Computed values

formula  space group  case  method  remark  formation energy per atom [eV per atom]  experiment
TaSiC2  P3m1  -  PBEsol  -  0.0  -
GeHf3O8  P3  -  MACE-MPA-0 (machine-learned potential)  -  -3.0  -
ordered GeS0.5Se0.5  R-3m  -  PET-OMat-S (machine-learned potential)  -  -0.2  -
ordered Cd0.8Zn0.2Se  Imm2  -  PBE  -  -0.6  -
Zr3Si3N8  R-3m  -  LDA  doubtful: it includes the strain energy of another functional's geometry  -1.4  -
rock-salt GeSe  -  -  SCAN  doubtful: it includes the strain energy of another functional's geometry  -0.2  GeSe (Pnma): formation enthalpy = -0.261 eV/atom (298.15 K, fluorine combustion calorimetry)
WHfO5  I4mm  -  r2SCAN  doubtful: it includes the strain energy of another functional's geometry  -2.8  -
SnGeSi2O8  P3  -  revTPSS  doubtful: it includes the strain energy of another functional's geometry  -2.1  -
AlCo  R-3m  spins ferromagnetic  r2SCAN  doubtful  -0.2  AlCo (ξ): formation enthalpy = -110 kJ/mol
AlBAs2  C2/m  -  LDA  -  0.0  -
SnSSe  P3m1  P3m1 order with 40% unlike pairs  r²SCAN+D3(BJ)  -  -0.5  -
SrPbRu2O6  I-42m  -  r2SCAN  doubtful: it includes the strain energy of another functional's geometry  -1.6  -
GeC  R3m  -  AM05  doubtful: it includes the strain energy of another functional's geometry  0.4  -
H2Mg2SiO5  Imm2  -  r2SCAN  -  -2.5  -
Mn3InAuO8  Cm  -  vdW-DF-cx  -  -1.6  -
NiTi2ZrSi4  Pmm2  -  PET-OMat-S (machine-learned potential)  -  -0.5  -